Simulation summary

Task: estimate the DFT (PBEsol) result for Zn2PI in P-6m2 (at 0.5 GPa).
Answer: lowest optical phonon at the zone centre (negative if imaginary) 18.58 cm⁻¹

Q: What does SCAN give for tetragonal MnFeNi₆ in P4/mmm (under biaxial strain of +1% in the (001) plane)?
A: The computed band gap is 0.00 eV.

Task: estimate the DFT (PBE) result for cubic WRu₃ in Pm-3m.
Answer: bulk modulus 315 GPa

Task: estimate the DFT (PBE) result for Sr2Mn2Pb in Pbam.
Answer: energy of formation 0.24 eV per atom

Q: What does SevenNet-0 (machine-learned potential) give for cubic Pb₂CaMoO₆ in Fm-3m (using the Ba₂CaMoO₆ cell parameters) (remark: without LO-TO splitting)?
A: The top optical phonon is 761 cm⁻¹.

Task: estimate the PET-OMat-S (machine-learned potential) result for rhombohedral Sc₄IrPtGa₂ in R-3m (remark: without LO-TO splitting).
Answer: top optical phonon 243 cm⁻¹

Q: What does revPBE give for cubic Sr₂HfFeO₆ in Fm-3m (FM ordering)?
A: The volume is 12.6 Å³ per atom.

Task: estimate the DFT-LDA result for tetragonal H₄GaNF₄ in I4/mcm.
Answer: energy of formation -1.86 eV per atom

Q: What does DFT (PBEsol) give for Cd2SeTe in P3m1 (-3% uniaxial strain along [1-100])?
A: The volume is 30.6 Å³ per atom.

Q: What does DFT (PBE) give for tetragonal NiAuMg₂ in P4/mmm (under biaxial strain of +0.5% in the (110) plane)?
A: The strain normal to the (110) plane is -0.850 %.

Q: What does r2SCAN meta-GGA give for trigonal AuBiSe₂ in P3m1 (at 4 gigapascals)?
A: The density of states within about 0.2 eV of the Fermi level is 0.304 states/eV per atom.

Q: What does DFT-LDA give for PdAg in P-6m2?
A: The volume is 15.0 Å³ per atom.